First-principles data

4H-SiC (P6₃mc), complex of substitutional P on the C site and interstitial O, 4H polytype, charge 0, spin 1/2, on the quasi-cubic site of C, about C1 symmetry, nucleus: P with 1 O at 1.56 Å and 3 Si at 2.11 to 2.14 Å, part of the defect, 2.91 Å from the atom with the most spin; HSE06 (remark: this charge is never the stable one; probably depends on the cell's size; sensitive to the k-mesh; the isotropic part lacks core polarization); smallest-magnitude principal value of the ³¹P hyperfine tensor: 103 MHz; median-magnitude eigenvalue of A(³¹P): 106 MHz; ³¹P HFC Azz (principal value of largest magnitude): 155 MHz